| Formula | Space group | Functional | Bulk elastic modulus [GPa] |
|---|---|---|---|
| monoclinic AgCdInS3 | #8 | r²SCAN+rVV10 | 62 |